Computed values

crystal  space group  theory  remark  result
Y2MoO2  I4/mmm  GGA-PBEsol  not the ground state  volume 18.2 Å³/atom
ordered Mg₀.₄Cd₀.₂Zn₀.₄S  R3m  GGA-PBEsol  -  bulk modulus 65 GPa